First-principles data

We ran PBEsol on diffusion of the interstitial O along the coincidence interface of Al3Sc(111) with Ti(0001) (heterointerface cell of 1:4 surface cells at 0°, Ti lattice strained to fit by -1.6% and -1.6%) (remark: the same calculation in r2SCAN missed its lab check; an idealized interface; the defect probably lies lower away from the interface) and found that its E$_{m}$ along [10-1] is 1.03 eV, its E$_{m}$ along [-12-1] is 1.03 eV, its lowest activation energy for migration along the boundary minus that in the bulk is 0.61 eV and its migration barrier in the easiest direction minus the bulk's, plus the segregation energy is -1.02 eV.

We ran TASK on carbon on the hafnium site near the interface of a-HfO$_{2}$ on a-InGaZn$_{4}$O$_{7}$ (1.2 Å from interface 1 in a-HfO$_{2}$, coordinated by 5 O) (remark: one site in one model; a metastable level in HSE06; includes a wider rearrangement of the stack; involves a charge at which the stack's own anions bond to each other; the same calculation in HSE06 missed its lab check) and found that its (+2/+1) charge transition level above the VBM of amorphous InGaZn$_{4}$O$_{7}$ is 1.27 eV.

We ran rev-vdW-DF2 on Ru(acac)2(CO)$_{2}$* → Ru(CH$_{3}$C(O)CHC(CH$_{2}$)O)(acac)(CO)$_{2}$* + H* (acac = acetylacetonate) on Ru(0001) with a preadsorbed C$_{2}$H$_{5}$ layer of 4.4 per nm² (1.59 nm² cell, acac: acetylacetonate) (remark: the layer rearranges into a higher form than its reference, and a lower one may exist; the search may have missed a lower arrangement of the layer) and found that its breaking C-H bond distance at the TS is 1.41 Å, its magnitude of the imaginary vibrational wavenumber at the saddle point, slab kept rigid is 751 cm⁻¹ and its net Bader charge of the adsorbate at the transition state is -1.21 e.

When a Si dangling bond (backed by two Si and one Ge) with added O near the interface of SiO2 on Si0.5Ge0.5(001) strained to Si (0.8 angstroms inside the Si$_{0.5}$Ge$_{0.5}$ from interface 2) is calculated with r2SCAN (remark: one site in one model; the site was built around H, so may be tight; a lower structure may be missing; the passivant also bonds to other atoms; not checked against measurements), the oxygen binding energy (positive when bound, relative to the free atom) for a charge-conserving reaction at q = -1 is 6.36 eV, the binding energy relative to an isolated O atom (positive if bound) with the Fermi level at the valence band maximum of Si$_{0.5}$Ge$_{0.5}$ is 6.16 eV, the binding energy with respect to free atomic oxygen for a mid-gap Fermi level in Si$_{0.5}$Ge$_{0.5}$ (positive means favourable) is 6.36 eV and the BE w.r.t. free O atom (positive = bound, E$_{F}$ at Si$_{0.5}$Ge$_{0.5}$ CB edge) is 6.36 eV.

We ran r²SCAN on r²SCAN+rVV10 geometries on a surface Zr atom (bonded to 7 O, and to O of the adsorbate; 1.5 Å below the adsorbate-free surface's top heavy atom) beside intact adsorbed O3 on bare (-111) surface of monoclinic ZrO$_{2}$ (adsorbed at an areal density of 0.75/nm²) and found that its ground-state QTAIM charge of Zr is 2.64 e and its Zr Bader charge (core-hole state, incl. hole charge) is 2.67 e.

When the reaction 1/2 Br2(g) → Br(surface) on molybdenum (211) surface, bare before adsorption, with 12.4 × 10¹⁴ Br atoms/cm² adsorbed (0.97 nm² surface cell) is calculated with r²SCAN+rVV10 (remark: this method missed its lab check; a rebuilt layer, which a real surface needn't reach; r2SCAN+rVV10's magnetism here may be an artefact), the coverage-averaged reaction energy, 0 → this coverage is -2.12 eV and the average reaction energy from 8.3 per nm² to this coverage is -0.53 eV.

When an ordered monolayer of the carboxylic acid C12H22O2 (R-COOH → RCOO* + H*, R = undec-10-enyl, H* on a surface anion) on pristine m-HfO$_{2}$(001) (2.53 molecules/nm², 2 per cell) is calculated with optB88-vdW on rev-vdW-DF2 geometries (remark: this kind of calculation missed its lab check; such changes were mostly too negative; the surface may rebuild to a lower form; includes a rearrangement of the surface), the work function shift ΔΦ on coating (vacuum-level step, excluding band bending) is -1.48 eV.

We ran rev-vdW-DF2 on an ordered monolayer of the carboxylic acid C7H5F9O2 (R-COOH → RCOO* + ½ H2, R = 1H,1H,2H,2H-perfluorohexyl) on bare (110) surface of NiAl (remark: not checked against measurements; a small difference, which magnifies errors) and found that its reaction energy per additional molecule as coverage goes from 2.47 to 2.89 nm⁻² (negative if favourable) is -2.3 eV and its reaction energy per additional molecule as coverage goes from 2.89 to 3.46 nm⁻² (negative if favourable) is -1.2 eV.